Computed values

* initially bare monoclinic ZrO2(-111), then modified (O replaced by 2 F: 3.0 per nm²), recoil ejection of Zr from the surface, kick along the outward normal to the Zr atom, which has 4 Zr-O and 3 Zr-F bonds to the surface and lies 1.76 Å below the highest atom, 1.33 nm² cell at 0 K, one trajectory after a recoil of 20.15 eV, the departing fragment being the kicked atoms with any ligands that hung on them, less any that have broken away: r2SCAN molecular dynamics Δz of the departing fragment at 8.31 fs 0.53 Å, Δz of the departing fragment at 17.41 fs 1.07 Å, Δz of the departing fragment at 25.9 fs 1.51 Å, Δz of the departing fragment at 37.77 fs 2.04 Å, Δz of the departing fragment at 54.16 fs 2.56 Å, Δz of the departing fragment at 77.91 fs 3.03 Å